Task: estimate the r2SCAN+SOC result for a neutral Y-on-Mg antisite (YMg) (4-fold site) in Mg4YCu2 (space group R-3m) (28-atom host supercell, chemical potentials taken from the elemental phases) (remark: doubtful: it includes the strain energy of another functional's geometry).
Answer: E_form 0.60 eV

Task: estimate the LDA result for a neutral Si vacancy (VSi) (next to 4 Si) in a sheet of Si2Se (Se-rich limit, 24-atom supercell) (remark: doubtful: it includes the strain energy of another functional's geometry).
Answer: E_form 2.22 eV

Q: What does PET-OMat-S (machine-learned potential) give for a neutral Co-on-Ag antisite (CoAg) in CoAgCu6 (space group P4/mmm) (32-atom host supercell, chemical potentials taken from the elemental phases)?
A: The E_form is 0.52 eV.

Q: What does HSE06 give for a neutral Te vacancy (VTe) (site 1 of 2) in ordered Cd0.5Hg0.5Se0.25Te0.75 (space group Pmm2) (32-atom host supercell, chemical potentials taken from the elemental phases)?
A: The E_form is 1.97 eV.

Task: estimate the r2SCAN+D3(BJ)-ATM result for a neutral H vacancy (VH) in Cs4HClBr2 (space group P2/m) (32-atom host supercell, chemical potentials taken from the elemental phases).
Answer: E_form 0.72 eV

Task: estimate the MACE-MPA-0 (machine-learned potential) result for a neutral N vacancy (VN) (site 2 of 4) in In3N2P (space group P3m1) (36-atom host supercell, chemical potentials taken from the elemental phases).
Answer: E_form 0.63 eV

Q: What does r²SCAN give for a neutral Ga vacancy (VGa) in LaCuZnGa2 (space group I-4m2) (25-atom host supercell, chemical potentials taken from the elemental phases)?
A: The E_form is 2.11 eV.

Task: estimate the LDA result for a neutral C interstitial (C_{i}) in delafossite PdCoO2 (28-atom host supercell, chemical potentials taken from the elemental phases) (remark: doubtful: it includes the strain energy of another functional's geometry).
Answer: E_form 3.21 eV

Task: estimate the HSE06 result for a neutral Pt vacancy (6-fold site) in MnPt3O6 (space group Cmmm) (30-atom cell, from the pure elements) (remark: not the ground state; doubtful: it includes the strain energy of another functional's geometry).
Answer: E_form 3.88 eV

Task: estimate the PBEsol result for a neutral Ni vacancy in Hf2NiAl3 (space group R-3m) (24-atom cell, from the pure elements).
Answer: E_form 2.60 eV

Task: estimate the optB88-vdW result for a neutral Te vacancy (6-fold site) in Bi2Sb2Se3Te3 (space group C2/m) (30-atom cell, from the pure elements) (remark: doubtful: it includes the strain energy of another functional's geometry).
Answer: E_form 1.80 eV

Q: What does PET-OMAD-S (machine-learned potential) give for neutral interstitial Al (Al_{i}) in YSc2AlC (space group P4/mmm) (30-atom host supercell, chemical potentials taken from the elemental phases)?
A: The E_form is 1.12 eV.

Task: estimate the GAM result for neutral interstitial Mo (Mo_{i}) in K2Mo3As3 (space group P-6m2) (32-atom host supercell, chemical potentials taken from the elemental phases) (remark: doubtful: it includes the strain energy of another functional's geometry).
Answer: E_form 3.08 eV

Q: What does r²SCAN give for a neutral Hf vacancy (VHf) in rutile hafnium oxide (Hf-rich limit, 24-atom supercell) (remark: doubtful: two programs disagree under PBEsol)?
A: The E_form is 18.79 eV.

Task: estimate the HSE06 result for a neutral Fe vacancy (VFe) (site 2 of 3) in Fe2Ge3 (space group P-4c2) (Ge-rich limit, 40-atom supercell) (remark: doubtful: it includes the strain energy of another functional's geometry).
Answer: E_form 1.88 eV

Q: What does PET-MAD-S 1.6 (machine-learned potential) give for a neutral Nb vacancy (VNb) in Nb2WSi6 (space group C222) (36-atom host supercell, chemical potentials taken from the elemental phases)?
A: The E_form is 3.75 eV.

Task: estimate the PBEsol result for a neutral Se vacancy (site 1 of 3) in a sheet of PtTa2Se6 (27-atom cell, from the pure elements).
Answer: E_form 2.67 eV

Q: What does PBEsol give for a neutral vanadium vacancy (Vac_{V}) in V2Ir3Zn (space group P4/mmm) (24-atom host supercell, chemical potentials taken from the elemental phases)?
A: The E_form is 2.77 eV.

Task: estimate the MS0 result for a neutral Ni vacancy (4-fold site) in SrNi2Sb2 (space group P4/nmm) (30-atom cell, from the pure elements) (remark: doubtful: it includes the strain energy of another functional's geometry).
Answer: E_form 0.28 eV

Q: What does MS-PBEl give for a neutral Al vacancy (VAl) (next to 1 N) in GaAl2N2As (space group P1) (24-atom host supercell, chemical potentials taken from the elemental phases) (remark: doubtful: it includes the strain energy of another functional's geometry)?
A: The E_form is 1.74 eV.

Q: What does TM give for a neutral Ni-on-In antisite (NiIn) (next to 6 In, 2 Ni and 6 Rh) in Rh5NiIn6 (space group P2/m) (24-atom host supercell, chemical potentials taken from the elemental phases) (remark: doubtful: it includes the strain energy of another functional's geometry)?
A: The E_form is 1.41 eV.

Task: estimate the r2SCAN+D3(BJ) result for a neutral S vacancy (site 1 of 4) in Ti3S4Se2 (space group P3m1) (36-atom cell, from the pure elements).
Answer: E_form 3.18 eV

Q: What does LDA give for a neutral As-on-In antisite (AsIn) (next to 2 As and 2 Sb) in In2Al5AsSb6 (space group Imm2) (28-atom host supercell, chemical potentials taken from the elemental phases) (remark: doubtful: it includes the strain energy of another functional's geometry)?
A: The E_form is 1.44 eV.

Q: What does MACE-MPA-0 (machine-learned potential) give for a neutral S vacancy (VS) (next to 1 Cd and 5 Pb) in Pb6CdSnS8 (space group P2/m) (32-atom host supercell, chemical potentials taken from the elemental phases)?
A: The E_form is 1.76 eV.